r2SCAN molecular dynamics gives one impact of a neutral 25 eV Ar atom on amorphous Al₂O₃ with fluorine, reconstructed (normal incidence, aimed at a point 0.1 Å from the middle of the widest gap between the top atoms, trajectory passing 0.39 Å from Al 1.4 Å below the top and 1.55 Å from O 0.9 Å below the top, slab at 0 K) (remark: not checked against measurements; one trajectory, not a mean; a learned potential made the glass) a kinetic energy of the reflected Ar of 2.03 eV, a share of its energy that the reflected Ar keeps of 8.1 %, an exit angle of the reflected Ar (from the normal) of 40 degrees and a scattering angle of the reflected Ar (from its incident direction) of 140 degrees.